Simulation summary

We ran HSE on a La-on-Hf substitution in hafnium zirconate (Pc, No. 7) (polar orthorhombic phase, Hf and Zr in alternate (001) planes, charge +2, spin 3/2, about C1 symmetry, nucleus: O with 1 O at 2.08 Å, 1 Hf at 2.11 Å, 1 Zr at 2.11 Å and 1 La at 2.32 Å, 5.2 Å from the atom with the most spin) (remark: a lower, rearranged state exists; the defect's images may have set the spin's place) and found that its Fermi contact hyperfine coupling a_iso of ¹⁷O is -19.9 MHz, its uniaxial hyperfine constant b of the oxygen-17 nucleus (A∥ = a + 2b) is -28.7 MHz, its ¹⁷O quadrupole coupling constant is -8.95 MHz, its nuclear quadrupole coupling asymmetry η is 0.36, its local spin population from Voronoi analysis is 0.527 electrons and its net s-electron spin within the atom's projector augmented-wave sphere is 0.011 electrons. When Co on Hf's site in monoclinic HfO2 (P21/c) (charge +2, spin 3/2, about C1 symmetry, nucleus: O with 1 Co at 1.93 Å and 3 Hf at 2.22 to 2.67 Å, 1.93 Å from the atom with the most spin) is calculated with r2SCAN on HSE06 geometries (remark: a lower, rearranged state exists; the ground state is unsure; in a test radical the isotropic part was over 25% off the all-electron value), the Fermi contact hyperfine coupling a_iso of ¹⁷O is -10.8 MHz and the uniaxial hyperfine constant b of the oxygen-17 nucleus (A∥ = a + 2b) is -7.28 MHz. When C on Si's site next to Sn on Si's site in α-quartz SiO2 (P3221) (charge +1, spin 1/2, about C1 symmetry, nucleus: O with 1 Si at 1.67 Å, with the most spin) is calculated with r2SCAN on HSE06 geometries (remark: in a test radical the isotropic part was over 25% off the all-electron value), the Fermi contact hyperfine coupling a_iso of ¹⁷O is -94.7 MHz and the uniaxial hyperfine constant b of the oxygen-17 nucleus (A∥ = a + 2b) is -132 MHz. We ran r2SCAN on HSE06 geometries on a defect pair of a N-on-O substitution and a N-on-O substitution in monoclinic gallia (charge -1, spin 1/2, on the O site with 3 Ga at a mean 1.87 Å and the O site with 3 Ga at a mean 1.87 Å, about C2h symmetry, nucleus: O with 3 Ga at 1.84 to 1.95 Å, 3.15 Å from the atom with the most spin, mean of 2 alike) (remark: this charge is never the stable one; in a test radical the isotropic part was over 25% off the all-electron value) and found that its Fermi contact hyperfine coupling a_iso of ¹⁷O is -2.30 MHz and its uniaxial hyperfine constant b of the oxygen-17 nucleus (A∥ = a + 2b) is -1.82 MHz.